Simulation summary

Formula & Symmetry & Case & Theory & Remark & Result & measured \\
\hline
ZrNbWPd & No. 71 & +2% [010] uniaxial strain & OFR2 & - & density of states within about 0.2 eV of the Fermi level 0.855 states/eV per atom & - \\
Hg4Si3GeSe4 & Cm & - & DFT (r2SCAN) & doubtful: the cell and its end members may not have kept one structure & energy of mixing from HgGeSe and HgSiSe in the Pmn21 structure -0.241 meV/atom & - \\
GeTiO4 & No. 65 & at the lattice parameters of GeSiO4 & hybrid DFT (HSE06) & - & calculated smallest direct gap 3.243 eV & - \\
Ca3N2 & P63/mmc & - & DFT (PBEsol) & - & static permittivity 19.4 & - \\
LaZrZnCd & No. 139 & - & hybrid DFT (HSE06) & - & energy of formation -0.19 eV per atom & - \\
wurtzite AlAs & P63mc & at 4 GPa & hybrid DFT (HSE06) & - & calculated band gap 2.40 eV & AlAs (F-43m) at ambient pressure: band gap 2.17 eV (300 K) \\
Na4BaAs2 & No. 166 & - & DFT (PBEsol) & - & lowest optical phonon at the zone centre (negative if imaginary) 62.95 cm⁻¹ & - \\
BaCdPb & P63/mmc & - & PET-OMAD-S (machine-learned potential) & doubtful: it relaxed to a cell whose proportions differ from the given one's by over 8% & volume 33.4 Å³ per atom & - \\
VTiSiC3 & No. 156 & +1.2% [11-20]/[1-100] shear strain & PET-OMAD-S (machine-learned potential) & without LO-TO splitting & top optical phonon 780 cm⁻¹ & - \\
MgHfFe4 & No. 216 & - & HISS & doubtful & volume 15.7 Å³ per atom & - \\
CaRh3Sn2 & No. 183 & - & SOGGA & doubtful & density of states within about 0.2 eV of the Fermi level 0.515 states/eV per atom & - \\
ordered Mg0.5Zn0.5Te & No. 115 & +1.2% [001] uniaxial strain & DFT (r2SCAN) & - & volume 31.2 Å³ per atom & - \\
NaLaHfSnO6 & No. 146 & - & DFT-LDA & - & mean electron mass 0.59 electron masses & - \\
In5Si & No. 10 & - & r2SCAN+D3(BJ) & - & density of states within about 0.4 eV of the Fermi level 0.456 states/eV per atom & - \\
YSc2InN4 & No. 123 & - & DFT-LDA & doubtful & hole mass (harmonic mean over directions) 0.539 m_e & - \\
In5GaAl2O12 & No. 1 & biaxial ε_∥ = +1%, (100) plane & DFT (PBEsol) & - & volume 11.6 Å³ per atom & - \\